DFT results

compound  system  method  remark  result
amorphous InGaZnO₄ with a low mass density of 4.75 g cm⁻³  In atom (bonded to 5 O at 2.04 to 2.32 Å), quenched, defect-free, sample ID 4  r2SCAN meta-GGA  such values missed their lab check, which had only other elements; a learned potential made the glass; the sign means little, as η is near 1  ¹¹⁵In nuclear quadrupole coupling constant (C_Q) -310 MHz; ηQ 0.95
amorphous indium gallium zinc oxide with an atomic ratio of In:Ga:Zn = 10:1:1  In atom (bonded to 6 O; 3.53 Å from the defect) at an O vacancy (charge +2; the missing O was bonded to 3 In; nearest metals In at 1.9 Å, In at 2.2 Å, In at 2.6 Å, In at 3.5 Å and In at 3.7 Å)  LAK on r2SCAN geometries  such values missed their lab check, which had only other elements; a learned potential made the glass; the structure isn't a minimum in HSE06; includes a lasting rearrangement of the glass  ¹¹⁵In nuclear quadrupole coupling constant (C_Q) -204 MHz
amorphous indium gallium zinc oxide with an atomic ratio of In:Ga:Zn = 2:1:1  In atom (bonded to 6 O at 2.11 to 2.28 Å), quenched, defect-free, sample ID 1  LAK on r2SCAN geometries  such values missed their lab check, which had only other elements; a learned potential made the glass  ¹¹⁵In nuclear quadrupole coupling constant (C_Q) 209 MHz
non-crystalline In₂O₃  In atom (neighbours O at 2.08, 2.09, 2.14, 2.18 and 2.20 Å; nearest metal In at 3.16 Å; 2.32 Å from the defect) at an O vacancy (charge +2; the missing O was bonded to 4 In; nearest metals In at 2.3 Å, In at 2.5 Å, In at 2.5 Å, In at 2.6 Å and In at 3.1 Å)  r2SCAN meta-GGA  such values missed their lab check, which had only other elements; a learned potential made the glass  ¹¹⁵In nuclear quadrupole coupling constant (C_Q) -201 MHz; ηQ 0.60